{"compound": "gas-phase reaction GeMe3(NMe2) → GeHMe3 + MeN=CH2", "method": "ωB97M-V//PBE0-D3(BJ)", "remark": "not checked against measurements", "298 K reaction enthalpy [kJ/mol]": 104.6, "free energy change ΔG for the reaction at 298 K, 1 bar [kJ/mol]": 56, "free energy change ΔG for the reaction at 500 K, 1 bar [kJ/mol]": 22, "free energy change ΔG for the reaction at 700 K, 1 bar [kJ/mol]": -11}